Simulation summary

When aqueous [Sr(C3H2O4)(H2O)6] (square antiprismatic, singlet, ligand bound by 2 carboxyl O; ligand, in any protonation state: malonate) is calculated with B3LYP-D4/C-PCM with no outer waters, the max. harmonic vib. freq. is 3851 cm^-1.
When the H-C pair (H_i–C_O) in α-quartz SiO2 (total magnetic moment 1 μB for q = 0 and 0 μB for q = -1) is calculated with r2SCAN, the mass-weighted lattice relaxation ΔQ between the 0 and -1 charge states is 1.66 amu^½ Å and the maximum displacement of any atom between the q = 0 and q = -1 geometries is 0.14 angstrom.
We ran HSE06 on r²SCAN geometries on a Ga atom (bonded to 5 O; 3.81 Å from the defect) at an O vacancy holding two H (charge 0; as two H on metals; the missing O was bonded to 4 In; nearest metals In at 2.1 Å, In at 2.2 Å, In at 2.6 Å, In at 2.6 Å and In at 3.3 Å) in amorphous In-Ga-Zn-O (In:Ga:Zn = 4:2:3) (remark: such values missed their lab check; a learned potential made the glass) and found that its ⁷¹Ga C_Q is -20.9 MHz.
When a Zn atom (bonded to 4 O; 3.16 Å from the defect) at an O vacancy holding one H (charge -1; as H on metal; the missing O was bonded to 2 In and 2 Zn; nearest metals Zn at 2.0 Å, Zn at 2.1 Å, In at 2.1 Å, In at 2.3 Å and In at 3.7 Å) in amorphous In-Ga-Zn-O (In:Ga:Zn = 5:1:6) is calculated with LAK on r²SCAN geometries (remark: such values missed their lab check; a learned potential made the glass; metals trap two of the electrons, and in HSE06 such forms are almost never as stable as charge +1; includes a lasting rearrangement of the glass), the ⁶⁷Zn C_Q is 13.6 MHz.
We ran scalar-relativistic r²SCAN on a pair of neutral Al and V atoms in vacuum (pair energy minus the sum of the isolated-atom energies, lowest state found) (remark: not checked against measurements) and found that its energy relative to the separated atoms at R = 0.45 Å is 878.4 eV, its energy relative to the separated atoms at R = 0.5 Å is 647.5 eV, its energy relative to the separated atoms at R = 0.6 Å is 381.3 eV and its energy relative to the separated atoms at R = 0.7 Å is 244.8 eV.
We ran PBEsol on rescaled r²SCAN geometries on S trapped at a vacancy of Al in TiAl in P4/mmm (S next to 8 Ti and 4 Al, including the vacancy's formation, S taken from S2 gas, removed Al referred to the pure element) (remark: not checked against measurements; run without spin, though r2SCAN would give the crystal moments) and found that its dissolution energy neglecting zero-point vibrations is -0.81 eV and its heat of solution with the ZPE correction calculated in r2SCAN is -0.81 eV.
We ran ωB97M-V//ωB97X-D3(BJ) on the gas-phase dissociative electron attachment e⁻ + SiH3(OEt) → SiH2(OEt) + H⁻ (remark: not checked against measurements) and found that its Eth (thermochemical, 0 K) is 3.18 eV.
We ran vdW-DF2 on S(ads) on bare Co(0001), atomic adsorption (1.19/nm² coverage) (remark: the same calculation in r2SCAN+rVV10 missed its lab check) and found that its Ead (negative values indicate attraction to the surface) is -4.34 eV.
We ran RPBE//rev-vdW-DF2 on a (111) slab of NiSi in Pnma, No. 62 (outer planes as cut: Ni/Ni/Si/Ni at depths of 0.0/0.3/1.0/1.2 Å, axes: 5.2 × 3.4 × 5.6 Å) (remark: not checked against measurements) and found that its specific surface energy (at mid-range chemical potentials) is 1.72 J/m2.
When interstitial Cr inside the layer in free-standing monolayer 2H-WSe2 is calculated with r²SCAN+rVV10 (remark: the same atoms are lower as another defect; not checked against measurements), the binding energy of the free neutral atom to the sheet (positive if bound) is -0.34 eV.
When an oxygen divacancy (V_O–V_O) in bixbyite Y2O3 (ground-state configuration in each charge state) is calculated with HSE06 (remark: not checked against measurements), the formation energy change ΔE_form of the defect in charge state 0 for a -1.5% hydrostatic change in cell volume is 25 meV, the formation energy change ΔE_form of the defect in charge state 0 for a +1.5% hydrostatic change in cell volume is -35 meV, the E_f(ε) − E_f(0) for charge state q = 0, biaxial strain ε = -2% in the (001) plane, most favorable orientation is -16 meV, the E_f(ε) − E_f(0) for charge state q = 0, biaxial strain ε = +2% in the (001) plane, most favorable orientation is -112 meV, the formation energy at -1% strain under [110] uniaxial stress relative to the unstrained crystal, charge state 0, energetically most favourable orientation is 2 meV and the formation energy at +1% strain under [110] uniaxial stress relative to the unstrained crystal, charge state 0, energetically most favourable orientation is -18 meV.
When the reaction Mo((CH3)3CN)2(N(CH3)2)2* → Mo(CH3C(CH2)(CH3)N)((CH3)3CN)(N(CH3)2)2* + H* on Mo(110) precovered with 9.1 NH per nm² (1.75 nm² cell) is calculated with RPBE//rev-vdW-DF2 (remark: the layer rearranges into a higher form than its reference, and a lower one may exist; getting through the layer probably has a higher barrier; it binds differently on the clean surface), the TS energy shift, covered minus clean surface, gas-referenced is 3.47 eV.
When single V atom on freestanding pristine monolayer 1H-MoS2 is calculated with r²SCAN+rVV10 (remark: this method missed its lab check), the depth of the deepest binding site below the free-atom energy (positive if bound) is 2.44 eV, the transition-state energy for penetration relative to the free atom is 0.10 eV, the relative energy of the deepest site (zero: V atom in its bulk) is 2.47 eV and the energy of the penetration transition state referenced to bulk V is 5.01 eV.
We ran HSE06 on Mo-site Sc in free-standing 2H-MoSe2 single layer and found that its highest accessible stable charge state q is 0.00 e and its most negative thermodynamically stable charge is -2 e.
When interstitial F at the coincidence interface of B20 CoSi(001) with Ti-terminated TiN(111) (areal solute density 1/1.15 nm⁻², commensurate 6:15 surface cells, θ = 0°, ε(TiN) = 1.5%, -2.4%) is calculated with PBEsol (remark: the same calculation in r2SCAN missed its lab check; an idealized interface, with no sites tried inside the TiN; the interface was relaxed in a higher electronic state; the conductor would break within itself first), the solute-induced change in the work of separation per solute atom in the Rice-Wang model, solute on the CoSi side after fracture (negative = embrittling) is -1.75 eV.
We ran transition-state theory on r²SCAN+rVV10 on the reaction MoO2Cl2 → MoOCl2* + O* at a full inhibitor layer of pyridine (bound by pyridine → C5H4N* + H*; 3.8 per nm²) on bare C54-TiSi2(001) (1.57 nm² cell, gas at 10 Pa) (remark: not checked against measurements; a lower path may exist; from a constrained structure, not a true saddle; the adsorbed precursor is ionized, so this holds only at about one per cell; the product can fall back, so it assumes a further step that takes 1 s; the rate leaves out the wait in a deeper state, so may be far too fast; the slab has a lower form; the top may be a constrained point on the way into the layer; with estimated vibrations) and found that its log10(net TOF / s⁻¹) at 250 °C, without competing reactions is 4.2, its log10(net TOF / s⁻¹) at 400 °C, without competing reactions is 2.4 and its log10(net TOF / s⁻¹) at 550 °C, without competing reactions is -0.5.